First-principles data

Crystal	Symmetry	System	Method	Result
AgZnAl4	P63/mmc	-	r2SCAN	width of the hyperbolic range of photon energy 0.00 eV; chroma C* 1; lightness L* 93; redness a* 1; yellowness b* -1; least plasma energy over polarisations 7.99 eV
Si$_7$As$_5$	P2/m	(101) slab	r2SCAN	work function 5.04 eV
Li$_2$BaCd$_4$	I4/mmm	-	r2SCAN	density 5.78 g/cm³; energy above competing phases 23 meV/atom; cohesive energy 1.64 eV/atom; states at Fermi level 0.45 per eV per atom
Rb9In4As7	Cmce	-	r2SCAN+rVV10	volume 34.4 Å³/atom
MnPdPt$_2$O$_6$	Cccm	-	r2SCAN+U	energy of formation -0.99 eV/atom
LiCdGa$_3$As$_4$	P$\bar{4}$3m	(211) slab	r2SCAN+rVV10	surface energy 0.86 J/m2
YbRu$_2$Ir$_2$Sb$_{12}$	C2/m	-	r2SCAN	shear modulus 64 GPa; Young's modulus 160 GPa
thallium indium disulfide-II	-	(0001) slab	PBEsol	surface energy 0.19 J/m2